| Crystal | Case | Method | Remark | Core-level Ti 2p3/2 binding energy (from the Fermi level, calibrated to one measured line) [eV] |
|---|---|---|---|---|
| clean (100) surface of TiN | surface Ti atom (bonded to 5 N, and to Ga of the adsorbate; 0.1 Å below the adsorbate-free surface's top heavy atom) beside intact adsorbed GaCl3, coverage 0.86 per nm² | PBEsol ΔSCF on r2SCAN+rVV10 geometries | its lab check passed, but had no case like this; partly dissociated, with a bond stretched by over 18%; its calibration, in a metal, may not carry over; at best metastable, as a reacted form is lower | 454.85 |